Computed values

According to PBEsol, 3R-CuInO2 (-0.5% equibiaxial strain in (10-10)) has a lattice strain perpendicular to the (10-10) planes of 0.517 %.
According to PET-OMAD-S (machine-learned potential), In2N7Sc5 (space group #71) has a formation energy of -1.42 eV/atom.